Calculated properties

Calculations on monoclinic Cs<sub>2</sub>PdHg<sub>2</sub>Cl<sub>8</sub> in C2/m with hybrid DFT (HSE06) yield a ⟨d<sub>NN</sub>⟩ (Cs site, 10-fold coordination) of 3.691 Å.